With HSE, we obtain for holes trapped by the film itself in a-Te33.33O66.67 (mean over sites) (remark: this method failed its lab check; a learned potential made the glass) a U_eff = E(q+1) + E(q−1) − 2E(q) at q = +1 of -0.88 eV.
With a learned potential, we obtain for a-Si11Ge10Te79 a density of 5.088 g/cm³, an atomic number density ρ_0 of 27.568 atoms/nm³ and an average coordination number of 2.541.
With r2SCAN+rVV10, we obtain for amorphous 69.1SnO2–18.6GeO2–9.3ZnO–3.1Al2O3 (mol%) (remark: a learned potential made the glass) a minimum thermal conductivity at room temperature (Cahill-Pohl model) of 0.99 W/mK, a Cahill-Pohl lower limit to the thermal conductivity at high T of 1.1 W/mK, a compressional wave velocity of 5.26 km/s and a shear sound velocity of 2.74 km/s.
Calculations on a-Sb30Te70 with r2SCAN+rVV10 (remark: a learned potential made the glass) yield a harmonic c_V at 100 K of 0.169 J/g·K, a harmonic c_V at 150 K of 0.184 J/g·K, a harmonic c_V at 200 K of 0.190 J/g·K, a harmonic c_V at 250 K of 0.193 J/g·K, a harmonic c_V at room temperature of 0.194 J/g·K and a harmonic c_V at 400 K of 0.196 J/g·K.
With r²SCAN, we obtain for Ti64B30W6 metallic glass (remark: a learned potential made the glass; this method failed its lab check) a total thermal conductivity (T = 100 K) of 1.66 W/mK, a total thermal conductivity (T = 150 K) of 2.37 W/mK, a total thermal conductivity (T = 200 K) of 3.02 W/mK, a total thermal conductivity (T = 250 K) of 3.64 W/mK, a total thermal conductivity (T = 400 K) of 5.46 W/mK and a total thermal conductivity (T = 500 K) of 6.68 W/mK.
Calculations on an O monovacancy (V_O) in a-Mg14.29Al28.57O57.14 with HSE (remark: this method failed its lab check; a learned potential made the glass; often metastable) yield a σ[ε(0/-1)] over sites, level referenced to the VBM of 0.44 eV and a σ[ε(-1/-2)] over sites, level referenced to the VBM of 0.50 eV.
With r2SCAN+rVV10, we obtain for amorphous 54ZnO–26GeO2–20WO3 (mol%) (remark: a learned potential made the glass; this method failed its lab check; its conductivities tend to be low) a κ at room temperature in the Allen-Feldman model of 0.580 W/mK and a thermal diffusivity α at room temperature of 0.248 mm²/s.
With r2SCAN+rVV10, we obtain for a-Si0.65Al0.23Ba0.12O1.306N0.306 (remark: a learned potential made the glass) a harmonic c_V at 100 K of 0.220 J/g·K, a harmonic c_V at 150 K of 0.343 J/g·K, a harmonic c_V at 200 K of 0.448 J/g·K, a harmonic c_V at 250 K of 0.536 J/g·K, a harmonic c_V at room temperature of 0.609 J/g·K and a harmonic c_V at 400 K of 0.719 J/g·K.
With r2SCAN+rVV10, we obtain for amorphous 53.8La2O3–46.2HfO2 (mol%) (remark: a learned potential made the glass) a harmonic c_V at 500 K of 0.346 J/g·K and a harmonic c_V at 600 K of 0.354 J/g·K.
Calculations on Fe51B26Co12P11 metallic glass with r²SCAN (remark: a learned potential made the glass) yield a harmonic c_V at 100 K of 0.232 J/g·K, a harmonic c_V at 150 K of 0.341 J/g·K, a harmonic c_V at 200 K of 0.412 J/g·K, a harmonic c_V at 250 K of 0.459 J/g·K, a harmonic c_V at room temperature of 0.492 J/g·K and a harmonic c_V at 400 K of 0.530 J/g·K.
Calculations on amorphous Si65Y25La10 oxynitride with 36% N with r²SCAN (remark: a learned potential made the glass) yield a calculated band gap including tail states of 3.567 eV.
With r2SCAN+rVV10, we obtain for amorphous 80Ta2O5–20Bi2O3 (mol%) (remark: a learned potential made the glass; this method failed its lab check; its conductivities tend to be low) a κ_AF at 100 K of 0.337 W/mK, a κ_AF at 150 K of 0.449 W/mK, a κ_AF at 200 K of 0.530 W/mK, a κ_AF at 250 K of 0.590 W/mK, a κ_AF at 400 K of 0.691 W/mK and a κ_AF at 500 K of 0.725 W/mK.
Calculations on a Nb dopant on a Ti site (Nb_Ti) in a-Sr20Ti20O60 (mean over sites, Fermi level at the valence band's top, against bcc Nb and ω-Ti) with r²SCAN (remark: the same calculation in HSE06 failed its lab check; a learned potential made the glass) yield a ΔE_f (charge state +1) of -1.10 eV, a ΔE_f (charge state 0) of 2.06 eV and a ΔE_f (charge state -1) of 5.61 eV.
With r2SCAN+rVV10, we obtain for a-As10Te90 (remark: a learned potential made the glass) a harmonic c_V at 100 K of 0.172 J/g·K, a harmonic c_V at 150 K of 0.188 J/g·K, a harmonic c_V at 200 K of 0.195 J/g·K, a harmonic c_V at 250 K of 0.198 J/g·K, a harmonic c_V at room temperature of 0.199 J/g·K and a harmonic c_V at 400 K of 0.201 J/g·K.
With r²SCAN, we obtain for Mg45Ca36Zr19 metallic glass (remark: a learned potential made the glass; the alloy has partly unmixed; this method failed its lab check) a total thermal conductivity κ at room temperature of 6.22 W/mK, a κ_e at room temperature of 5.79 W/mK and a phonon thermal conductivity at room temperature of 0.43 W/mK.
Calculations on amorphous 61.4SnO2–13.6Al2O3–25ZnO (mol%) with r2SCAN+rVV10 (remark: a learned potential made the glass) yield a harmonic c_V at 500 K of 0.525 J/g·K and a harmonic c_V at 600 K of 0.545 J/g·K.
Calculations on amorphous 49.6HfO2–22.6Ta2O5–20.3Al2O3–7.5La2O3 (mol%) with r2SCAN+rVV10 (remark: a learned potential made the glass) yield a density of 7.399 g/cm³, a Young modulus of 123.255 GPa, an average number of nearest neighbors per cation of 5.925, a mean nearest-neighbour bond distance of 2.065 Å and a formation energy E_f of -3.396 eV per atom.
Calculations on amorphous 83.5Ta2O5–16.5HfO2 (mol%) with r2SCAN+rVV10 (remark: a learned potential made the glass; this method failed its lab check; its conductivities tend to be low) yield a κ at room temperature in the Allen-Feldman model of 0.682 W/mK and a thermal diffusivity α at room temperature of 0.305 mm²/s.
With r²SCAN, we obtain for Co42Fe23B21Si14 metallic glass (remark: a learned potential made the glass) a density of 7.29 g/cm³.
With r2SCAN+rVV10, we obtain for amorphous 78.9SiO2–8.1Al2O3–13SrO (mol%) (remark: a learned potential made the glass) a harmonic c_V at 500 K of 0.873 J/g·K and a harmonic c_V at 600 K of 0.927 J/g·K.
Calculations on a-Ge50As17Se24Te9 with r2SCAN+rVV10 (remark: a learned potential made the glass; this method failed its lab check; its conductivities tend to be low) yield a κ_AF at 100 K of 0.181 W/mK, a κ_AF at 150 K of 0.194 W/mK, a κ_AF at 200 K of 0.200 W/mK, a κ_AF at 250 K of 0.203 W/mK, a κ_AF at 400 K of 0.206 W/mK and a κ_AF at 500 K of 0.207 W/mK.
With r²SCAN, we obtain for an interstitial H atom (H_i) in a-Zn20Sn20O60 (mean over sites, Fermi level at the valence band's top, against H2 molecules) (remark: the same calculation in HSE06 failed its lab check; a learned potential made the glass) a ΔE_f (charge state +1) of -2.38 eV.
Calculations on a-Ge44Se28Te28 with r2SCAN with HSE06's shift (remark: a learned potential made the glass; this method failed a lab check: Tauc gap, between like materials) yield a calculated E_g (Tauc) of 0.577 eV.
With r2SCAN+rVV10, we obtain for amorphous 42.7La2O3–16.2Nb2O5–29.1SiO2–12Bi2O3 (mol%) (remark: a learned potential made the glass) a density of 5.85 g/cm³.